DFT results

Formula, Case, Method, Remark, "log10(k_forward [s⁻¹]), ZPE included, at 125 °C", "log10(k_forward [s⁻¹]), ZPE included, at 400 °C", "log10 of the backward rate constant in s⁻¹, including ZPE correction, at 125 °C", "log10 of the backward rate constant in s⁻¹, including ZPE correction, at 400 °C"
O vacancy near the interface of SiO2 on a Si0.75Ge0.25(110) layer strained to the Si lattice, "0.1 Å into the Si0.75Ge0.25 from interface 1, total charge 0, reaction: Si-Si + H2 → Si-H + H-Si", HISS + transition-state theory with a kT/h prefactor, one path at one site in one model; not checked against measurements, -17.0, -4.5, -20.3, -6.5